| Compound | Space group | Case | Method | Remark | Result |
|---|---|---|---|---|---|
| AlMe3 adsorbed on Si0.5Ge0.5(100)-(2×1), with one Cl on each dimer atom | - | coverage 0.82 per nm², intact | RPBE-D3//r2SCAN+rVV10 | not checked against measurements; one random arrangement of the alloy; counts from the monomer, though the vapour can be largely dimers; at best metastable, as a reacted form is lower in r2SCAN+rVV10 | adsorption energy E_ads (negative = exothermic) -0.32 eV |
| alpha-quartz SiO2 | P3221 | Fe_i migration, path: the lowest for long-range travel along one line, charge +2 | HSE06 | the supercell may bias an open shell's anisotropy; not checked against measurements | strain derivative of the migration barrier for biaxial strain in the (001) plane (tensile positive) 3 meV/%; minimum strain derivative of the migration barrier over orientations, uniaxial stress along [100] (tensile strain positive) -18 meV/%; maximum strain derivative of the migration barrier over orientations, uniaxial stress along [100] (tensile strain positive) 14 meV/% |
| SiHCl(ads) → SiH(ads) + Cl(ads) on Si-terminated NiSi2(111) | - | - | RPBE//rev-vdW-DF2 | - | activation barrier relative to the adsorbed reactant 0.38 eV |
| BaTl2 | P63/mmc | r2SCAN structure | r2SCAN | - | average Fermi velocity 6.87 ×10⁵ m/s |
| BN | F-43m | Sn on B's site, charge +1, no free-carrier scattering, 1e20 defects/cm³ | HSE06 (partly with r2SCAN force constants) + T-matrix and Boltzmann transport | the same calculation in r2SCAN missed its lab check on dopants that give free carriers; the defect's scattering is probably a little low; from a small supercell, whose images affect the defect strongly | lattice thermal conductivity κ_L at 200 K 396 W/m-K; lattice thermal conductivity κ_L at 400 K 305 W/m-K; lattice thermal conductivity κ_L at 600 K 270 W/m-K |
| (001)-oriented polar orthorhombic ZrO2 (space group Pca2_1) between short-circuited (111)-oriented aluminum electrodes | - | monodomain ferroelectric 8 cation layers thick, fcc Al strained to be commensurate with it, sharp interfaces, zero of polarization at cubic fluorite | TASK on r2SCAN+rVV10 geometries | the same calculation in r2SCAN+rVV10 missed its lab check; the electrode is strained by up to 6.5%; includes any change in the interface's bonding | Φ_n(P away from electrode) − Φ_n(P toward electrode) -0.14 eV |
| isolated system of one neutral cesium atom and one neutral rhenium atom | - | lowest-energy state found, μ > 0 for Re(δ+) polarity | scalar-relativistic r2SCAN | - | μ(R = 1.5 Å) -0.38 D; μ(R = 1.6 Å) -0.56 D; μ(R = 1.8 Å) -0.95 D; μ(R = 2 Å) -2.33 D; μ(R = 2.2 Å) -5.58 D; μ(R = 2.4 Å) -6.27 D |
| reaction Ru(dmbd)(CO)3* → Ru(dmbd)(CO)2* + CO* on Ru(0001) precovered with 5.0 O per nm² | - | 1.59 nm² cell, dmbd: 2,3-dimethylbutadiene | optB88-vdW//rev-vdW-DF2 | the same calculation in rev-vdW-DF2 missed its lab check on clean surfaces' barriers | activation barrier relative to the adsorbed reactant 0.05 eV; E_TS relative to the gas-phase reactant -2.71 eV; transition-state energy relative to that on the clean surface, both referenced to the gas phase 0.65 eV |
| the aqueous reaction Si(OH)2(OSiH3)(CH=CH2) + H2O → Si(OH)3(CH=CH2) + SiH3(OH) | - | undissociated molecules at 1 mol/L in pure water, no explicit solvent | DLPNO-CCSD(T)/CBS//B3LYP-D4 plus ωB97M-V/SMD solvation | checked against only a few measurements | G(products) − G(reactants) at 25 °C 7.3 kJ/mol |
| hydroxylated m-HfO2(001) with 7.6 bridging OH/nm² | - | band of the O-H stretch of hydrogen-bonded OH bonded to two Hf (2 modes per cell) at the reacting site before the step O-H* + SiMe3(NMe2) → O-SiMe3* + HNMe2, 1.1 nm² surface cell | r2SCAN+rVV10 | such values missed their lab check in r2SCAN+rVV10 | intensity-weighted average harmonic wavenumber 3442 cm⁻¹; harmonic wavenumber ν̃ of the deuterated analogue (D instead of H) 2506 cm⁻¹ |
| clean Cu(111) surface | - | (cyclopentadienyl)tris(dimethylamido)hafnium adsorbed, surface cell area 0.88 nm² | transition-state theory on r2SCAN+rVV10 | crowded by its periodic images | k_B T² d ln k_des/dT for molecular desorption at 250 °C 1.30 eV; log10(ν_des / s⁻¹) for desorption of the intact molecule at 250 °C 21.4; log10(k_des/s⁻¹) for molecular desorption at 150 °C 5.9; log10(k_des/s⁻¹) for molecular desorption at 250 °C 8.9; log10(k_des/s⁻¹) for molecular desorption at 350 °C 10.8; log10(k_des/s⁻¹) for molecular desorption at 450 °C 12.3 |
| surface reaction CH2CNHC_ads → CH2CNC_ads + H_ads on single-crystal Ni(111) | - | - | optB88-vdW//rev-vdW-DF2 | not checked against measurements | reaction energy with each species adsorbed separately -0.06 eV |
| adsorbed NF3 on clean Pnma NiSi(010), with b the shortest cell edge | - | adsorbed as the whole molecule, 0.89 per square nanometre | r2SCAN+rVV10 | the thin slab distorts; the surface is metastable, as it has a lower form; at best metastable, as a reacted form is lower in r2SCAN+rVV10 | adsorption-induced deformation energy of the surface 0.11 eV; molecular deformation energy on adsorption 0.00 eV; ΔE_int of the deformed adsorbate and slab -0.56 eV; change in nonlocal dispersion energy on adsorption -0.21 eV; ΔZPE_ads 0.01 eV; highest harmonic vibrational frequency of the adsorbate 876 cm⁻¹ |
| splitting of a free GeI2 molecule into neutral GeI and I fragments | - | - | B2GP-PLYP-D3(BJ)//ωB97X-D3(BJ) | not checked against measurements | bond dissociation energy (BDE) at 0 K 2.72 eV |
| asymmetrical tilt grain boundary Σ3 (77-5)/(-1 -1 11), rotation axis [1-10], in fcc Au | - | - | r2SCAN | this method missed its lab check | grain boundary energy 0.28 J m-2; V_xs/A 0.25 Å |
| free-standing (001)-oriented anatase TiO2 film (I41/amd, 6 cation layers thick) | - | 2×2 slab, coverage of 3 H2O per 57 Å² on each face | LDA on r2SCAN+rVV10 geometries | the same calculation in r2SCAN+rVV10 missed its lab check | E_surf (mean of both faces, relative to the crystal and free H2O at 0 K) 0.02 J m-2; adsorption energy per H2O relative to the bare film (negative if favorable) -1.556 eV |
| aqueous Ge-H bond breaking on germanium (GeH(GeH3)2-H cluster) with H3PO4 as the etching species | - | reactants plus 3 explicit H2O, etchant conc. 1 M, direct non-adduct route | LC-ωPBE-D3(BJ)/SMD//B3LYP-D4 | this method missed its lab check; ωB97M-V's barriers for Ge and SiGe are far above those from measured etch rates | Gibbs free energy barrier at 25 °C (largest rise from the reactants or any preceding minimum) 150.5 kJ/mol; log10 k (Eyring, per bond, k in s⁻¹, 25 °C, 1 M etchant) -13.6 |
| solid Co(SiF3)(CO)4 | - | molecular crystal, space group Cmce, 4 formula units per primitive cell | rev-vdW-DF2 | this method missed its lab check on differences between like compounds; this functional's sublimation energies depend on the pseudopotentials | sublimation energy at 0 K without ZPE 64.3 kJ/mol; sublimation enthalpy ΔH_sub at 298 K 59.6 kJ/mol; energy required to separate the crystal into isolated molecules frozen at their crystal geometry 66.5 kJ/mol; negative of the monomer deformation energy in the crystal (−E_def) -2.1 kJ/mol |
| a-Ga2O3 | - | Ga atom (with a share of the trapped electrons; neighbours O at 1.87, 1.96 and 2.02 Å; nearest metal Ga at 2.63 Å; 1.26 Å from the defect) at an O vacancy (charge 0; the missing O was bonded to 2 Ga; nearest metals Ga at 1.3 Å, Ga at 1.6 Å, Ga at 3.0 Å, Ga at 3.5 Å and Ga at 3.7 Å) | LAK on r2SCAN geometries | such values missed their lab check; a learned potential made the glass; includes a lasting rearrangement of the glass | ⁷¹Ga quadrupole coupling constant (C_Q) -31.7 MHz; EFG tensor asymmetry 0.64 |
| isolated slab with 6 metal-atom layers built from bulk ferroelectric Pca21 ZrO2 in the (001) orientation | - | polar axis c, 1×2 cell, with 2 × (OH⁻ added on the positive face and H⁺ added on the negative face), doped with 2 N for O and 1 O vacancy per 53 Å² cell, dopants in the outermost cation layer at the polarization's negative face | LDA on r2SCAN+rVV10 geometries | not checked against measurements | nitrogen incorporation energy with uptake of NH3 and release of H2O 1.961 eV per N |
| gas-phase reaction GaMeF2 → GaF2 + Me | - | - | a collision-limit estimate on PBE0-D3(BJ) | not checked against measurements | upper limit of log10 k∞ (k∞ in s⁻¹) at 200 °C -17.2; upper limit of log10 k∞ (k∞ in s⁻¹) at 300 °C -11.1; upper limit of log10 k∞ (k∞ in s⁻¹) at 400 °C -6.8 |
| Y at Hf's lattice site in an m-HfO2(010) stack between TiN(001) electrodes | - | interface 1, 2.8 Å from the electrode's outermost plane, site with 7 O neighbours, 9.4×10¹³ per cm² | HSE06 | one site in one model; a hybrid's energy for a metal is a doubtful reference; not checked against measurements | formation energy at the electrode's Fermi level (against hcp Y and hcp Hf) -1.06 eV |
| adsorbed CH3CHCH3 on Si-terminated tetragonal WSi2(112) | - | - | r2SCAN+rVV10//rev-vdW-DF2 | the same calculation in rev-vdW-DF2 missed its lab check | reaction energy of formation from gaseous CH4 and gaseous H2 0.82 eV |
| Ru substitutional at the Hf site of freestanding single-layer 1T-HfS2 | - | - | r2SCAN+rVV10 + spin-orbit coupling | such values missed their lab check | donor level (0/+) above E_v -0.07 eV; donor level (0/+) below E_c 1.63 eV; charge-state transition energy E(+1/0) on the absolute vacuum scale -6.71 eV; acceptor level (-/0) above E_v 0.63 eV; acceptor level (-/0) below E_c 0.93 eV; charge-state transition energy E(0/-1) on the absolute vacuum scale -6.01 eV |